According to MACE-MPA-0 (machine-learned potential), PdIn₄ [Ccce, orthorhombic] has an E_f of -0.21 eV per atom.
At the PBE level, Li₈PbO₆ (octalithium plumbate) [R3̄, rhombohedral] (uniaxial [0001] strain of +1.6%, laterally clamped) (remark: doubtful) shows a directionally averaged hole effective mass (harmonic mean) of 1.581 mₑ.
At the PBEsol level, ZrSi₃C₂Ge₂ [P3m1, trigonal] shows an E_f of 0.10 eV per atom.
At the PBEsol level, ordered ZnSe₀.₅Te₀.₅ [P3m1, trigonal] (under +4.5% shear between [11̄00] and [0001]) shows a ⟨d_NN⟩ of 2.489 Å, a shortest Zn–neighbor distance in the first coordination shell of 2.443 Å and a longest Zn bond length in the first coordination shell of 2.632 Å.